Crystal, Space group, Theory, Remark, Result
Y3ScS6, P21/m, r2SCAN + spin-orbit coupling, -, "undoped Seebeck coefficient (third, 600 K) 35 μV/K"
Ge2SeS, Pmc21, r2SCAN + spin-orbit coupling, "The undoped crystal's own electrons and holes change the coefficient by 10 μV/K or more up to 10¹⁸ per cm³ at 900 K, and the second set's often at heavier doping and lower temperature too. Those values hang on the gap, and on giving electrons and holes the same relaxation time. r2SCAN usually makes a gap too narrow. HSE06 gives these bands a gap of 1.51 eV", "undoped Seebeck coefficient (a, 600 K) -14 μV/K; undoped Seebeck coefficient (a, 900 K) 19 μV/K"
tetragonal SrCa2PN, #123, HSE06 + spin-orbit coupling, -, "undoped Seebeck coefficient (a, 600 K) 65 μV/K; undoped Seebeck coefficient (a, 900 K) 50 μV/K; undoped Seebeck coefficient (c, 600 K) -356 μV/K; undoped Seebeck coefficient (c, 900 K) -300 μV/K"
grumiplucite (Bi2HgS4), -, r2SCAN + spin-orbit coupling, "The undoped crystal's own electrons and holes change the coefficient by 10 μV/K or more up to 10¹⁸ per cm³ at 900 K, and the second set's often at heavier doping and lower temperature too. Those values hang on the gap, and on giving electrons and holes the same relaxation time. r2SCAN usually makes a gap too narrow. HSE06 gives these bands a gap of 1.35 eV", "undoped Seebeck coefficient (third, 900 K) 42 μV/K"